Simulation summary

When Zn6Mg2Cs2As5P (Fmm2, No. 42) is calculated with DFT-LDA (remark: doubtful: it includes the strain energy of another functional's geometry), the E_mix (ref. CsMgZn3As3 and CsMgZn3P3, both Pmm2) is -1.885 meV per atom.